DFT results

4H-SiC (P63mc), Ge on Si's site next to a vacancy of C, on the hexagonal site of Si and the quasi-cubic site of C, net spin 1 μB at charge +1 and 0 μB at charge 0
functional: HISS
remark: a lower electronic state was found; from an extrapolated curve; such barriers missed their lab check, and real ones can be far lower
height of the crossing point above the initial-state minimum in the configuration coordinate diagram, electron capture at q = +1: 0.38 eV

rutile GeO2 (P42/mnm), vacancy of Ge, net spin 2 μB at charge -2 and 1 μB at charge -3
functional: HISS
remark: such barriers missed their lab check, and real ones can be far lower
height of the crossing point above the initial-state minimum in the configuration coordinate diagram, electron capture at q = -2: 0.12 eV
non-radiative electron-capture barrier by Marcus theory, starting from charge state -2: 0.14 eV
non-radiative hole-capture barrier by Marcus theory, starting from charge state -3: 0.11 eV

InGaZnO4 (P2/m), Mg on Zn's site next to a vacancy of In, with its cations ordered, on the In site with 6 O neighbours at a mean 2.19 Å, net spin 2 μB at charge -1 and 1 μB at charge -2
functional: DFT-HSE06
remark: the same atoms are lower as another defect; the carrier changes its orbital on the way; from an extrapolated curve; such barriers missed their lab check, and real ones can be far lower
height of the crossing point above the initial-state minimum in the configuration coordinate diagram, electron capture at q = -1: 0.05 eV
non-radiative electron-capture barrier by Marcus theory, starting from charge state -1: 0.09 eV
classical activation energy for hole capture at charge -2, from the CC diagram: 0.02 eV
non-radiative hole-capture barrier by Marcus theory, starting from charge state -2: 0.01 eV

m-HfO₂, Hᵢ-Y_Hf pair, total magnetic moment 0 μB for q = 0 and 1 μB for q = -1
functional: DD-r2SCAN
remark: one charge is never the lowest (negative U); from an extrapolated curve; such barriers missed their lab check, and real ones can be far lower
height of the crossing point above the initial-state minimum in the configuration coordinate diagram, electron capture at q = 0: 0.06 eV
non-radiative electron-capture barrier by Marcus theory, starting from charge state 0: 0.07 eV

bixbyite In2O3 (Ia-3), Se on O's site, net spin 0 μB at charge +2 and 1 μB at charge +1
functional: DD-r2SCAN
remark: one charge is never the lowest (negative U); from an extrapolated curve; such barriers missed their lab check, and real ones can be far lower
height of the crossing point above the initial-state minimum in the configuration coordinate diagram, electron capture at q = +2: 0.06 eV
non-radiative electron-capture barrier by Marcus theory, starting from charge state +2: 0.06 eV

HfZrO4 (Pc), Mg on Hf's site next to a vacancy of O, on the O site with 2 Hf + 1 Zr neighbours at a mean 2.11 Å, net spin 1 μB at charge +1 and 0 μB at charge 0
functional: HISS
remark: one charge is never the lowest (negative U); the host also self-traps holes; such barriers missed their lab check, and real ones can be far lower
classical activation energy for hole capture at charge 0, from the CC diagram: 0.01 eV
non-radiative hole-capture barrier by Marcus theory, starting from charge state 0: 0.01 eV

c-BAs, Ni_B, total magnetic moment 2 μB for q = -1 and 1 μB for q = -2
functional: DFT-r2SCAN
remark: such barriers missed their lab check, and real ones can be far lower
height of the crossing point above the initial-state minimum in the configuration coordinate diagram, electron capture at q = -1: 0.03 eV
non-radiative electron-capture barrier by Marcus theory, starting from charge state -1: 0.03 eV

wurtzite AlN (P6₃mc, #186), Na_Al, total magnetic moment 3 μB for q = +1 and 2 μB for q = 0
functional: DFT-HSE06
remark: the spin is unsure; such barriers missed their lab check, and real ones can be far lower
classical activation energy for hole capture at charge 0, from the CC diagram: 0.06 eV
non-radiative hole-capture barrier by Marcus theory, starting from charge state 0: 0.05 eV

h-BN, N_B, total magnetic moment 1 μB for q = +1 and 0 μB for q = 0
functional: DFT-HSE06
remark: such barriers missed their lab check, and real ones can be far lower
classical activation energy for hole capture at charge 0, from the CC diagram: 0.32 eV
non-radiative hole-capture barrier by Marcus theory, starting from charge state 0: 0.28 eV

α-GaN, V_N-S_N pair, total magnetic moment 1 μB for q = +1 and 0 μB for q = 0
functional: DD-r2SCAN
remark: such barriers missed their lab check, and real ones can be far lower
height of the crossing point above the initial-state minimum in the configuration coordinate diagram, electron capture at q = +1: 0.01 eV
non-radiative electron-capture barrier by Marcus theory, starting from charge state +1: 0.01 eV
classical activation energy for hole capture at charge 0, from the CC diagram: 2.10 eV
non-radiative hole-capture barrier by Marcus theory, starting from charge state 0: 1.42 eV

α-Al2O3 (R-3c), C on O's site, net spin 0 μB at charge +2 and 1 μB at charge +1
functional: DD-r2SCAN
remark: it has rearranged away from the named sites; a lower electronic state was found; one charge is never the lowest (negative U); such barriers missed their lab check, and real ones can be far lower
classical activation energy for hole capture at charge +1, from the CC diagram: 0.58 eV

β-Ga₂O₃ (C2/m, #12), V_O-N_O pair, O sites with 3 Ga ligands, mean bond length 1.91 Å, and 4 Ga ligands, mean bond length 2.01 Å, net spin moment 1 μB when the charge is 0 and 0 μB when it is -1, metastable geometry at charge -1
functional: DFT-HSE06
remark: one charge is never the lowest (negative U); such barriers missed their lab check, and real ones can be far lower
height of the crossing point above the initial-state minimum in the configuration coordinate diagram, electron capture at q = 0: 0.01 eV
non-radiative electron-capture barrier by Marcus theory, starting from charge state 0: 0.02 eV

cubic Y₂O₃, Ti_Y, Y site in a shell of 6 O, mean radius 2.28 Å, charge states +2 and +1 with net moments of 1 μB and 0 μB respectively, the +1 state being metastable
functional: DD-r2SCAN
remark: the host also self-traps holes; from an extrapolated curve; such barriers missed their lab check, and real ones can be far lower
classical activation energy for hole capture at charge +1, from the CC diagram: 0.03 eV
non-radiative hole-capture barrier by Marcus theory, starting from charge state +1: 0.02 eV

diamond cubic Si (Fd-3m), In on Si's site next to interstitial O, net spin 1 μB at charge 0 and 0 μB at charge -1
functional: DFT-r2SCAN
remark: the pair isn't bound at some charges; one vibration describes it poorly; from an extrapolated curve; such barriers missed their lab check, and real ones can be far lower
height of the crossing point above the initial-state minimum in the configuration coordinate diagram, electron capture at q = 0: 2.23 eV
non-radiative electron-capture barrier by Marcus theory, starting from charge state 0: 0.14 eV
classical activation energy for hole capture at charge -1, from the CC diagram: 0.00 eV
non-radiative hole-capture barrier by Marcus theory, starting from charge state -1: 0.00 eV

rhombohedral LaAlO₃ (R3̄c, #167), V_La, total magnetic moment 1 μB for q = -2 and 0 μB for q = -3
functional: DFT-r2SCAN
remark: depends on the cell's size; such barriers missed their lab check, and real ones can be far lower
classical activation energy for hole capture at charge -3, from the CC diagram: 0.00 eV
non-radiative hole-capture barrier by Marcus theory, starting from charge state -3: 0.00 eV

quartz (SiO₂) (P3₂21, #154), Hᵢ-Al_Si pair, total magnetic moment 0 μB for q = 0 and 1 μB for q = -1
functional: HISS
remark: one charge is never the lowest (negative U); one vibration describes it poorly; the carrier changes its orbital on the way; from an extrapolated curve; such barriers missed their lab check, and real ones can be far lower
height of the crossing point above the initial-state minimum in the configuration coordinate diagram, electron capture at q = 0: 0.98 eV
non-radiative electron-capture barrier by Marcus theory, starting from charge state 0: 0.84 eV